{"compound": "amorphous Mo48Si12O40", "system": "melt-quenched", "method": "PBEsol", "remark": "its elements have begun to separate, so it may depend on the cell's size; a learned potential made the glass", "typical nearest Si–Si distance [angstrom]": 3.02, "typical distance from Si to its nearest O neighbor [angstrom]": 1.66, "typical distance from Si to its nearest Mo neighbor [angstrom]": 2.65, "typical nearest O–O distance [angstrom]": 2.55, "typical distance from O to its nearest Mo neighbor [angstrom]": 2.07, "typical nearest Mo–Mo distance [angstrom]": 2.52}